niobium chromium silicide (NbCrSi) (P-62m, #189), (11-21) face, top layer 2 Si, then 2 Nb by r2SCAN -> E<sub>vac</sub> − E<sub>F</sub> 4.56 eV